Crystal	Case	Method	Remark	Quadrupole coupling constant C_Q of ¹¹⁵In [MHz]	Electric field gradient asymmetry parameter
amorphous In-Ga-Zn oxide (In:Ga:Zn = 5:1:3)	In atom (with a share of the trapped electrons; neighbours O at 2.16, 2.33, 2.41 and 2.51 Å; nearest metal In at 2.86 Å; 2.0 Å from the defect) at an O vacancy holding one H (charge -1; as H on metal; the missing O was bonded to 3 In and 1 Zn; nearest metals In at 2.0 Å, In at 2.0 Å, Zn at 2.3 Å, In at 2.5 Å and In at 3.7 Å)	LAK on r2SCAN geometries	such values missed their lab check, which had only other elements; a learned potential made the glass; it may ionize in a larger cell; metals trap two of the electrons, and in HSE06 such forms are almost never as stable as charge +1	-329	0.53